Computed values

Crystal & System & Theory & Remark & Result \\
\hline
adsorbate-free rutile-type TiO2(110) & ordered monolayer of the phosphonic acid C10H6F17O3P (R-PO(OH)2 → RPO3H* + H*, R = 1H,1H,2H,2H-perfluorodecyl, H* on a surface anion), 3.49 molecules per square nanometre, with 2 in the computational cell & BEEF-vdW on rev-vdW-DF2 geometries & this kind of calculation missed its lab check; sensitive to the slab's thickness; such changes were mostly too negative & surface-dipole contribution to the work function change on coating (vacuum-level step, no band bending) 0.89 eV \\
unpassivated (10-10) face of wurtzite ZnO & ordered monolayer of the sulfonic acid C4H10O3S (R-SO3H → RSO3* + H*, R = butyl, H* on a surface anion), 3.98 molecules per square nanometre, with 2 in the computational cell & optB88-vdW on rev-vdW-DF2 geometries & this kind of calculation missed its lab check; such changes were mostly too negative & surface-dipole contribution to the work function change on coating (vacuum-level step, no band bending) -0.64 eV \\
bare Al(111) & ordered monolayer of the thiol C11H22S (R-SH → RS* + ½ H2, R = undec-10-enyl), 4.15 molecules per nm², 2 per cell & r²SCAN+rVV10 on rev-vdW-DF2 geometries & this kind of calculation missed its lab check; such changes were mostly too negative; a thicker slab binds a little more weakly & work function change upon coating -0.60 eV \\
clean iridium (111) surface & ordered monolayer of the carboxylic acid C13H26O2 (R-COOH → RCOO* + ½ H2, R = dodecyl), 4.49 molecules per square nanometre, with 2 in the computational cell & rev-vdW-DF2 & this kind of calculation missed its lab check; such changes were mostly too negative & work function change upon coating -2.02 eV \\